[HSE] Y6OsO12 in R-3: calculated band gap = 1.51 eV
[r²SCAN] V2NiGa in Immm: elastic stiffness constant C11 = 183 GPa, elastic stiffness constant C12 = 146 GPa, elastic stiffness constant C13 = 126 GPa, elastic stiffness constant C22 = 207 GPa, elastic stiffness constant C23 = 79.6 GPa, elastic stiffness constant C33 = 294 GPa
[r²SCAN+rVV10] Rb2Sn2BiP in P3m1: number of electrons in occupied 4p states per Rb atom = 6.0, centre of gravity of the occupied Rb 4p states with respect to the Fermi energy = -12.70 eV, number of electrons in occupied 5s states per Sn atom = 1.6, centre of gravity of the occupied Sn 5s states with respect to the Fermi energy = -7.03 eV, number of electrons in occupied 5p states per Sn atom = 2.5, centre of gravity of the occupied Sn 5p states with respect to the Fermi energy = -2.84 eV
[r²SCAN] CsRhH4 in C2/c: average net Bader charge per Cs atom = 0.83 e, average net Bader charge per Rh atom = 0.27 e, average net Bader charge per H atom = -0.28 e